According to r2SCAN meta-GGA, Zr9C6As4 (R-3m) has a density of 6.56 g/cc, a formation energy ΔEcp relative to the most competing phases of 146 meV/atom, a cohesion energy of 6.65 eV atom⁻¹ and a density of states at the Fermi level of 0.44 per eV per atom. At the SCAN level, Sr4Ru7Sb8 (C2/m) shows a density of 7.71 g/cc and a density of states at the Fermi level of 0.36 per eV per atom.